Calculated properties

compound	space group	method	result
AlCu8Si2	#71	r²SCAN	ρ_calc 7.28 g/cc; energy relative to competing phases 41 meV/atom; E_coh 4.09 eV/atom; total DOS at the Fermi energy 0.24 per eV per atom
Ti4GeN2	#63	r²SCAN	ρ_calc 5.63 g/cc; energy relative to competing phases 46 meV/atom; E_coh 6.01 eV/atom; total DOS at the Fermi energy 0.46 per eV per atom
Cu2P7	#12	r²SCAN	ρ_calc 3.57 g/cc; energy relative to competing phases -23 meV/atom; E_coh 3.65 eV/atom
BiScO3 (bismuth scandate)	#161	r²SCAN	ρ_calc 7.27 g/cc; E_coh 5.51 eV/atom